Computed values

According to AM05, TaC [Cmcm] (on the lattice of TaB) has an electronic DOS in a window of about ±0.2 eV centered on the Fermi energy of 0.492 states/eV per atom and an average vF of 6.335 10⁵ m/s. At the optB88-vdW level, Mo5V3 [P4/mmm, tetragonal] (at 8 GPa) (remark: doubtful: the average over energy may be far from the value at the Fermi level itself, and can even change the other way) shows an electronic DOS in a window of about ±0.2 eV centered on the Fermi energy of 0.556 states/eV per atom. According to MS2, Al2ScZn [F-43m] has an electronic DOS in a window of about ±0.2 eV centered on the Fermi energy of 0.666 states/eV per atom. According to DFT (LDA), NiZn2Al6 [P-62m] has an electronic DOS in a window of about ±0.2 eV centered on the Fermi energy of 0.296 states/eV per atom. According to DFT (LDA), CuTa2CS2 [P3m1, trigonal] has an electronic DOS in a window of about ±0.2 eV centered on the Fermi energy of 0.224 states/eV per atom. At the DFT-HSE06 level, CeFe2Si2 [I4/mmm] shows an electronic DOS in a window of about ±0.2 eV centered on the Fermi energy of 0.500 states/eV per atom. According to DFT-r2SCAN, CaY2P [R-3m] has an electronic DOS in a window of about ±0.2 eV centered on the Fermi energy of 0.923 states/eV per atom, an average vF of 2.339 10⁵ m/s, a ħω_p (directional average) of 2.353 eV, an ab-plane unscreened plasma frequency of 2.673 eV, a bare c-axis plasma frequency ωp,c of 1.523 eV and a direction-averaged ρλ of 26.03 10⁻¹⁶ Ω m². According to SG4, RuHf3CN3 [Pm-3m, cubic] has an electronic DOS in a window of about ±0.2 eV centered on the Fermi energy of 0.404 states/eV per atom.